Crystal & Case & Method & Remark & d(C–H) [angstrom] & Lower end of the C–C bond-length range [angstrom] & Largest bonded C–C distance [angstrom] & d(C–Zr) [angstrom] & Height z (z = 0 at the top heavy atom of the adsorbate-free surface) [angstrom] \\
\hline
adsorbate-free Ge(100) with buckled Ge-Ge dimers in a p(2×2) arrangement & C atom (in C9H17N2Zr; bonded to H, 2 C and Zr; one of 5 alike) of the adsorbed product of the step ZrCp(NMe2)3 → Zr(C5H5)(NMe2)2* + NMe2*, at a coverage of 0.78/nm² & r2SCAN+rVV10 & the product may have lower forms & 1.08 & 1.41 & 1.42 & 2.53 & 2.6 \\